First-principles data

Pd2RhY6 (P2_1/c) / DFT-r2SCAN / resistivity times mean free path along worst axis 47.2 ×10⁻¹⁶ Ω m²
Ag2Au4Zn9 (P-3m1) / DFT-r2SCAN / resistivity times mean free path along worst axis 30.7 ×10⁻¹⁶ Ω m²
CaMg2AgIn4 (R-3m) / DFT-r2SCAN / resistivity times mean free path along worst axis 16.3 ×10⁻¹⁶ Ω m²
RhSiZr4 (P4/mcc) / DFT-r2SCAN / resistivity times mean free path along worst axis 24.9 ×10⁻¹⁶ Ω m²